First-principles data

HSE06 hybrid DFT gives FMo<sub>2</sub>O<sub>3</sub> [Cmcm, #63] a largest sphere-integrated Mo moment magnitude of 1.51 Bohr magnetons.
r2SCAN meta-GGA predicts that BGd<sub>2</sub>Re<sub>2</sub>Si<sub>2</sub> [C2/m, #12] has a Gd 5d orbital occupancy per atom of 2.1, an occupied Gd 5d band center relative to the Fermi level of -2.80 eV, a Gd 4f orbital occupancy per atom of 7.0, an occupied Gd 4f band center relative to the Fermi level of -5.08 eV, a Re 5d orbital occupancy per atom of 6.0 and an occupied Re 5d band center relative to the Fermi level of -2.97 eV.
HSE06 hybrid DFT predicts that aluminium tantalate (AlTaO<sub>4</sub>) [I4<sub>1</sub>md, #109] has a calculated smallest direct gap of 4.31 eV, a calculated band-gap energy (incl. SOC) of 4.29 eV and a calculated direct gap E<sub>g</sub>,dir with spin-orbit coupling included of 4.29 eV.
r²SCAN shifted to the HSE06 gap gives Zn2RhF8 [C2/m] a RI at 589 nm (40° from the c axis) of 1.79, a real part of the refractive index at 589 nm with the electric field 38° off the a axis of 1.93 and a refractive index n<sub>b</sub> at 589 nm of 1.96.